{"compound": "GeSi11", "space_group": "Cm", "method": "MACE-MPA-0 (machine-learned potential)", "Debye temperature ΘD from the average sound velocity [K]": 544.2}
{"compound": "rhombohedral GaAlP2", "space_group": "R3m, #160", "method": "PBE", "Debye temperature ΘD from the average sound velocity [K]": 473.7}
{"compound": "trigonal ScGaAl2O6", "space_group": "P-3m1, #164", "method": "PBE", "Debye temperature ΘD from the average sound velocity [K]": 738.3}
{"compound": "trigonal NiZnSn2", "space_group": "P-3m1, #164", "method": "PBEsol", "Debye temperature ΘD from the average sound velocity [K]": 278.9}
{"compound": "monoclinic Mg2CdCaSe4", "space_group": "Cm, #8", "method": "PBEsol", "Debye temperature ΘD from the average sound velocity [K]": 172.2}
{"compound": "tetragonal Hf2Pd", "space_group": "I4/mmm, #139", "method": "optB88-vdW", "Debye temperature ΘD from the average sound velocity [K]": 257.9}
{"compound": "tetragonal NiAg2Zn", "space_group": "P4/mmm, #123", "method": "PBEsol", "Debye temperature ΘD from the average sound velocity [K]": 320.8}
{"compound": "tetragonal Si3C", "space_group": "P-4m2, #115", "method": "PBE", "Debye temperature ΘD from the average sound velocity [K]": 730.8}